Calculated properties

We ran PET-OMat-S (machine-learned potential) on CuFeSbAs in P3m1 and found that its lowest optical phonon at the zone centre (negative if imaginary) is 103.5 cm⁻¹. When In2AlGaSb3As in Cm is calculated with GGA-PBEsol, the lowest optical phonon at the zone centre (negative if imaginary) is 37.11 cm⁻¹. When In₃Y₂BP₆ in Cm is calculated with PET-OMat-S (machine-learned potential), the lowest optical phonon at the zone centre (negative if imaginary) is -194.0 cm⁻¹. When a freestanding sheet of WPBr is calculated with GGA-PBEsol, the lowest optical phonon at the zone centre (negative if imaginary) is 148.9 cm⁻¹. We ran MACE-MPA-0 (machine-learned potential) on Mo₃Sb₂ in R-3m and found that its lowest optical phonon at the zone centre (negative if imaginary) is 52.20 cm⁻¹. We ran r²SCAN on Al₂NP in P-4m2 (at the lattice parameters of Ga₂NP) and found that its lowest optical phonon at the zone centre (negative if imaginary) is 223.7 cm⁻¹. We ran PET-OMat-S+D3(BJ) (machine-learned potential) on a sheet of WMoS4 (+3.2% uniaxial strain along a shortest lattice vector) and found that its lowest optical phonon at the zone centre (negative if imaginary) is 144.3 cm⁻¹. We ran SevenNet-0 (machine-learned potential) on PtSnS₃Se in Ima2 and found that its lowest optical phonon at the zone centre (negative if imaginary) is 33.57 cm⁻¹. When Mg₅S₄Te in I-4m2 is calculated with PET-OMat-S (machine-learned potential), the lowest optical phonon at the zone centre (negative if imaginary) is 49.17 cm⁻¹. We ran PET-MAD-S 1.6+D3(BJ) (machine-learned potential) on RuSn2 in P42/mnm and found that its lowest optical phonon at the zone centre (negative if imaginary) is 37.01 cm⁻¹. When hafnium germanate in I-4m2 is calculated with PET-OMat-S (machine-learned potential), the lowest optical phonon at the zone centre (negative if imaginary) is 134.5 cm⁻¹. When CoFe2Ni in Cmmm is calculated with PET-OMat-S (machine-learned potential), the lowest optical phonon at the zone centre (negative if imaginary) is 106.9 cm⁻¹. We ran PET-OMat-S+D3(BJ) (machine-learned potential) on AlGaSb₂ in Cm and found that its lowest optical phonon at the zone centre (negative if imaginary) is 42.35 cm⁻¹. We ran GGA-PBEsol on Zn₃CdS₄ in Pm (ε_biax = -1.6% in the (100) plane) and found that its lowest optical phonon at the zone centre (negative if imaginary) is 47.79 cm⁻¹, its mean electronic relative permittivity is 6.109 and its long-wavelength refractive index (mean over directions) is 2.472. When Ga₂NBr in P3m1 is calculated with rVV10, the lowest optical phonon at the zone centre (negative if imaginary) is -26.27 cm⁻¹. We ran PET-OMat-S (machine-learned potential) on AlPd₂Ti₂P in R3m and found that its lowest optical phonon at the zone centre (negative if imaginary) is 94.54 cm⁻¹. When Cu₂BaS₂ in I4/mmm (-2% uniaxial deformation along [100]) is calculated with PET-MAD-S 1.6 (machine-learned potential), the lowest optical phonon at the zone centre (negative if imaginary) is 74.47 cm⁻¹. We ran PET-OMAD-S+D3(BJ) (machine-learned potential) on BiSb₃Se₃Te₃ in R3m and found that its lowest optical phonon at the zone centre (negative if imaginary) is 26.45 cm⁻¹. We ran GGA-PBEsol on Zn₂CdMgS₄ in P3m1 and found that its lowest optical phonon at the zone centre (negative if imaginary) is 38.01 cm⁻¹, its mean electronic relative permittivity is 5.532 and its long-wavelength refractive index (mean over directions) is 2.352. We ran EAM (force field) on Al₄Ni₂Mo₃ in C222 and found that its lowest optical phonon at the zone centre (negative if imaginary) is 41.65 cm⁻¹. When PbGe3 in P3m1 is calculated with PET-OMat-S (machine-learned potential), the lowest optical phonon at the zone centre (negative if imaginary) is 21.85 cm⁻¹. When zirconium nickel tin half-Heusler is calculated with MS2, the lowest optical phonon at the zone centre (negative if imaginary) is 201.5 cm⁻¹. We ran PET-OMAD-S (machine-learned potential) on titanium monosilicide in Cmmm (+2.25% shear deformation between [010] and [001]) and found that its lowest optical phonon at the zone centre (negative if imaginary) is 188.9 cm⁻¹. We ran GGA-PBEsol on Si5Sn in R32 and found that its lowest optical phonon at the zone centre (negative if imaginary) is 79.37 cm⁻¹. When Ga₃AlSr₄Si₄H₄ in P3m1 is calculated with r²SCAN, the lowest optical phonon at the zone centre (negative if imaginary) is 92.35 cm⁻¹. When Sn₂ZrSr₃O₉ in Cmmm is calculated with rigid-ion Morse (force field), the lowest optical phonon at the zone centre (negative if imaginary) is 81.54 cm⁻¹. When wurtzite magnesium oxide in P6₃mc (ε_biax = +1.5% in the (11-20) plane) is calculated with vdW-DF, the lowest optical phonon at the zone centre (negative if imaginary) is 180.1 cm⁻¹. When cesium hexafluorobismuthate in R-3 is calculated with GGA-PBEsol (remark: doubtful), the lowest optical phonon at the zone centre (negative if imaginary) is 62.90 cm⁻¹. When Hg₂SSe in P6₃mc is calculated with r²SCAN, the lowest optical phonon at the zone centre (negative if imaginary) is 14.45 cm⁻¹. We ran MACE-MPA-0 (machine-learned potential) on Ir₆HfBaSi₄ in P6/mmm and found that its lowest optical phonon at the zone centre (negative if imaginary) is -72.91 cm⁻¹. We ran GGA-PBE on Al₃CuPt in P3m1 (+2% (0001) biaxial strain, out-of-plane dimension fixed) and found that its lowest optical phonon at the zone centre (negative if imaginary) is 92.98 cm⁻¹. We ran MACE-MPA-0 (machine-learned potential) on MoHf₂Si₆ in I4/mmm and found that its lowest optical phonon at the zone centre (negative if imaginary) is 76.30 cm⁻¹.